Calculated properties

With DFT-r2SCAN, we obtain for an O atom (bonded to 4 Zn; 2.76 Å from the defect) at an O vacancy holding two H (charge 0; as two H on metals; the missing O was bonded to 2 Ga and 1 Zn; nearest metals Zn at 1.9 Å, Ga at 1.9 Å, Ga at 2.1 Å, Ga at 3.0 Å and Ga at 3.1 Å) in amorphous In-Ga-Zn-O (In:Ga:Zn = 1:1:4) (remark: not checked against measurements; a learned potential made the glass; includes a lasting rearrangement of the glass; with the core hole its sign may differ) a ΔE_B(O 1s, initial state) with respect to the pristine-film O average of 0.20 eV and an initial-state O 1s core-level shift (CLS) from the same atom's binding energy in the pristine structure of 0.20 eV. Calculations on an O atom (bonded to 3 In and 1 Ga; 2.94 Å from the defect) at interstitial H (charge -1; as a hydroxyl; nearest metals In at 2.4 Å, Zn at 2.5 Å, Ga at 2.6 Å, Zn at 2.9 Å and In at 3.0 Å) in InGaZnO4 (amorphous) with DFT-r2SCAN (remark: not checked against measurements; a learned potential made the glass; the structure isn't a minimum in HSE06; it may ionize in a larger cell; metals trap two of the electrons, and in HSE06 such forms are almost never as stable as charge +1; without the cell's charged background, about 0.2 eV higher per unit of positive charge; with the core hole its sign may differ) yield a ΔE_B(O 1s, initial state) with respect to the pristine-film O average of -0.25 eV and an initial-state O 1s core-level shift (CLS) from the same atom's binding energy in the pristine structure of 0.17 eV. Calculations on interstitial H (charge -1; with two electrons trapped on metals) in amorphous In-Ga-Zn oxide (In:Ga:Zn = 4:2:3) with DFT-r2SCAN (remark: not checked against measurements; a learned potential made the glass; without the cell's charged background, about 0.2 eV higher per unit of positive charge; with the core hole its sign may differ; most sites may ionize in a larger cell; some sites include a lasting rearrangement of the glass; most sites are probably less stable than at charge +1) yield an initial-state O 1s binding energy shift (averaged over non-hydroxyl O within 4 Å of the defect, relative to the same atoms in the defect-free structure, mean of 23 sites) of -0.08 eV, a lowest of 23 per-site averages of the initial-state O 1s XPS binding energy shift for non-hydroxyl oxygen within 4 Å of the defect, with respect to the same atoms in its absence of -0.22 eV and an initial-state O 1s binding energy shift (averaged over non-hydroxyl O within 4 Å of the defect, relative to the same atoms in the defect-free structure, maximum of 23 sites) of 0.13 eV. Calculations on an O atom (bonded to 3 Ga; 3.51 Å from the defect) at an O vacancy holding one H (charge -1; as H on metal; the missing O was bonded to 4 Ga; nearest metals Ga at 1.2 Å, Ga at 1.5 Å, Ga at 3.2 Å, Ga at 3.4 Å and Ga at 3.4 Å) in Ga2O3 (amorphous) with DFT-r2SCAN (remark: not checked against measurements; a learned potential made the glass; metals trap two of the electrons, and in HSE06 such forms are almost never as stable as charge +1; without the cell's charged background, about 0.2 eV higher per unit of positive charge; with the core hole its sign may differ) yield a ΔE_B(O 1s, initial state) with respect to the pristine-film O average of 0.06 eV and an initial-state O 1s core-level shift (CLS) from the same atom's binding energy in the pristine structure of -0.20 eV. Calculations on an O atom (bonded to 2 In and 1 Ga; 2.55 Å from the defect) at an O vacancy holding one H (charge +1; as H on metal; the missing O was bonded to 3 In and 1 Ga; nearest metals Ga at 1.9 Å, In at 2.2 Å, In at 2.5 Å, In at 2.8 Å and In at 3.2 Å) in amorphous indium gallium oxide with an atomic In:Ga ratio of 1:1 with DFT-r2SCAN (remark: not checked against measurements; a learned potential made the glass; without the cell's charged background, about 0.2 eV higher per unit of positive charge; with the core hole its sign may differ) yield a ΔE_B(O 1s, initial state) with respect to the pristine-film O average of 0.13 eV and an initial-state O 1s core-level shift (CLS) from the same atom's binding energy in the pristine structure of 0.35 eV. Calculations on an O atom (bonded to 2 In and 2 Ga; 3.64 Å from the defect) at interstitial H (charge -1; as H on metal; nearest metals In at 1.8 Å, In at 2.0 Å, Ga at 2.8 Å, In at 3.0 Å and Ga at 3.1 Å) in amorphous indium gallium oxide with an atomic In:Ga ratio of 3:1 with DFT-r2SCAN (remark: not checked against measurements; a learned potential made the glass; usually not the lowest form at this charge; without the cell's charged background, about 0.2 eV higher per unit of positive charge; with the core hole its sign may differ) yield a ΔE_B(O 1s, initial state) with respect to the pristine-film O average of 0.90 eV and an initial-state O 1s core-level shift (CLS) from the same atom's binding energy in the pristine structure of -0.05 eV. Calculations on an O atom (bonded to 2 In and 2 Zn; 3.77 Å from the defect) at interstitial H (charge +1; as a hydroxyl; nearest metals Zn at 2.4 Å, Zn at 2.4 Å, Zn at 2.4 Å, In at 2.5 Å and In at 2.7 Å) in amorphous In-Zn oxide (In:Zn = 1:3) with DFT-r2SCAN (remark: not checked against measurements; a learned potential made the glass; without the cell's charged background, about 0.2 eV higher per unit of positive charge; with the core hole its sign may differ) yield a ΔE_B(O 1s, initial state) with respect to the pristine-film O average of 0.06 eV and an initial-state O 1s core-level shift (CLS) from the same atom's binding energy in the pristine structure of 0.08 eV. With DFT-r2SCAN, we obtain for an O atom (bonded to 3 Ga; 3.56 Å from the defect) at an O vacancy holding one H (charge +1; as H on metal; the missing O was bonded to 1 In and 2 Ga; nearest metals Ga at 1.9 Å, Ga at 1.9 Å, In at 2.7 Å, Zn at 3.4 Å and In at 3.5 Å) in amorphous In-Ga-Zn-O (In:Ga:Zn = 1:3:2) (remark: not checked against measurements; a learned potential made the glass; without the cell's charged background, about 0.2 eV higher per unit of positive charge; with the core hole its sign may differ) a ΔE_B(O 1s, initial state) with respect to the pristine-film O average of 0.27 eV and an initial-state O 1s core-level shift (CLS) from the same atom's binding energy in the pristine structure of -0.06 eV. With DFT-r2SCAN, we obtain for an O atom (bonded to 3 Ga; 2.96 Å from the defect) at interstitial H (charge -1; as a hydroxyl; nearest metals Zn at 2.5 Å, Zn at 2.5 Å, Zn at 2.5 Å, Ga at 3.2 Å and Ga at 3.2 Å) in amorphous In-Ga-Zn oxide (In:Ga:Zn = 1:2:1) (remark: not checked against measurements; a learned potential made the glass; metals trap two of the electrons, and in HSE06 such forms are almost never as stable as charge +1; includes a lasting rearrangement of the glass; without the cell's charged background, about 0.2 eV higher per unit of positive charge; with the core hole its sign may differ) a ΔE_B(O 1s, initial state) with respect to the pristine-film O average of 0.72 eV and an initial-state O 1s core-level shift (CLS) from the same atom's binding energy in the pristine structure of 0.18 eV. With DFT-r2SCAN, we obtain for an O atom (bonded to 3 In and 1 Zn; 3.13 Å from the defect) (the lower in shift of 2 such) at an O vacancy (charge 0; the missing O was bonded to 2 In and 3 Zn; nearest metals Zn at 1.7 Å, In at 2.0 Å, Zn at 2.2 Å, Zn at 2.6 Å and In at 2.6 Å) in amorphous In-Zn oxide (In:Zn = 1:1) (remark: not checked against measurements; a learned potential made the glass; with the core hole its sign may differ) a ΔE_B(O 1s, initial state) with respect to the pristine-film O average of 0.26 eV and an initial-state O 1s core-level shift (CLS) from the same atom's binding energy in the pristine structure of 0.11 eV. Calculations on an O atom (bonded to 2 In and 1 Ga; to 3 In and 1 Ga without the defect; 3.95 Å from the defect) at an O vacancy holding one H (charge -1; as H on metal; the missing O was bonded to 2 In and 1 Ga; nearest metals In at 1.4 Å, In at 1.9 Å, Ga at 2.2 Å, In at 3.4 Å and In at 3.4 Å) in amorphous In-Ga oxide (In:Ga = 2:1) with DFT-r2SCAN (remark: not checked against measurements; a learned potential made the glass; metals trap two of the electrons, and in HSE06 such forms are almost never as stable as charge +1; without the cell's charged background, about 0.2 eV higher per unit of positive charge; with the core hole its sign may differ) yield a ΔE_B(O 1s, initial state) with respect to the pristine-film O average of 0.17 eV and an initial-state O 1s core-level shift (CLS) from the same atom's binding energy in the pristine structure of 0.11 eV. With DFT-r2SCAN, we obtain for an O atom (bonded to 2 In and 2 Zn; 3.56 Å from the defect) at an O vacancy holding two H (charge +2; as one H on metal and a hydroxyl; the missing O was bonded to 2 In and 1 Ga; nearest metals In at 2.1 Å, In at 2.4 Å, Ga at 2.4 Å, Ga at 3.2 Å and Zn at 3.5 Å) in amorphous In-Ga-Zn-O (In:Ga:Zn = 3:1:2) (remark: not checked against measurements; a learned potential made the glass; without the cell's charged background, about 0.2 eV higher per unit of positive charge; with the core hole its sign may differ) a ΔE_B(O 1s, initial state) with respect to the pristine-film O average of 0.12 eV and an initial-state O 1s core-level shift (CLS) from the same atom's binding energy in the pristine structure of 0.10 eV.